First-principles data

With r2SCAN, we obtain for a missing oxygen atom near the interface of o-Hf₀.₅Zr₀.₅O₂(100) on a-SiO₂ (2.1 Å into the amorphous SiO2 from interface 2, at a site bonded to 2 Si) (remark: one site in one model; not converged with the cell's size; the same calculation in HSE06 missed its lab check) an Et − EV (+2/0, o-Hf₀.₅Zr₀.₅O₂) of 0.67 eV.